Computed values

We ran rev-vdW-DF2 on Al(CH3)2F adsorbed on Mo(111) and found that its shortest Al–Mo bond length between adsorbate and surface is 2.69 Å, its shortest C–Mo bond length between adsorbate and surface is 2.29 Å, its shortest F–Mo bond length between adsorbate and surface is 2.21 Å, its aluminum–carbon bond length in the adsorbate is 2.17 Å and its aluminum–fluorine bond length in the adsorbate is 1.81 Å.